DFT results

Crystal	Space group	Case	Theory	Remark	Calculated smallest direct gap [eV]	experiment
tin chloride SnCl$_{2}$	C2/m, no. 12	-	LDA	-	2.244	SnCl2 (Pnma): band gap = 3.9 eV
rubidium scandium chloride RbSc$_{2}$Cl$_{7}$	Cmmm, no. 65	+3% biaxial strain in the (001) plane, other dimensions held	GW (G₀W₀@HSE06)	-	5.514	-
Al$_{7}$As$_{4}$Sb$_{3}$	R3m, no. 160	on the lattice of Al7P4Sb3	GGA-PBEsol	-	0.688	-
Cd$_{2}$SeTe	I$\bar{4}$2d, no. 122	at 1.5 GPa	HSE	-	1.498	-
S$_{2}$SeSr$_{4}$Te	Pmmm, no. 47	-	DD-r²SCANH	-	3.617	-
LaAuO2	R-3m	+0.5% biaxial strain in the (0001) plane	DD-r²SCANH	-	4.527	-
Al$_{2}$BiP	I$\bar{4}$2d, no. 122	+3% uniaxial strain along [001], other dimensions held	DSH	-	1.588	-
F$_{2}$O$_{6}$P$_{2}$Te	P$\bar{3}$, no. 147	-	PBEsol+D3(BJ)	-	3.888	-
KNaZnTe2	I-4m2	-	HSE	-	1.876	-
AuIn$_{3}$Sb$_{2}$Te$_{2}$	P$\bar{4}$m2, no. 115	on the lattice of AgIn3Sb2Te2	r²SCAN0	doubtful: the run may have ended in a false, metastable or unconverged electronic or spin state	0.476	-
half-Heusler PdSnZr	-	-	optB88-vdW	-	0.959	-
scandium indium gallium nitride Sc$_{2}$InGaN$_{4}$	P2/m, no. 10	+1.6% biaxial strain in the (001) plane	HSE	-	3.064	-
BaSrCa2O2Te2	P3m1	+2.4% biaxial strain in the (0001) plane	GGA-PBEsol	-	2.067	-
Li2AgPO4	I-42m	-	B1WC	-	4.807	-
lead zinc sulfide Pb$_{2}$ZnS$_{3}$	Cmcm, no. 63	-	GGA-PBEsol	-	1.038	-
aluminum bismuth oxide AlBiO$_{3}$	C2/m, no. 12	+1% biaxial strain in the (001) plane	evGW0@r²SCAN	-	4.771	-